Computed values

a Si vacancy near the SiO2/Si(001) interface (model 3) (4.9 Å into the Si from interface 1, at a site bonded to 4 Si) was studied in HISS (remark: one site in one model; a nearby site is lower; a lower state of another sort isn't counted; the same calculation in HSE06 missed its lab check), where its Fermi energy relative to the Si VBM at which charge states -1 and -2 are equally stable equals 1.16 eV.
Within DFT-r2SCAN, an O vacancy near the interface of HfO2/SiO2 on Si(001) (model 2) (3.7 Å into the amorphous HfO2 from interface 3, the second interface of SiO2 with HfO2, at a site bonded to 3 Hf) (remark: one site in one model; one charge is only metastable; a lower structure may be missing; the same calculation in HSE06 missed its lab check) is found to have a Fermi energy relative to the Si VBM at which charge states +2 and +1 are equally stable of 0.88 eV and a Fermi energy relative to the Si VBM at which charge states +2 and 0 are equally stable of 0.87 eV.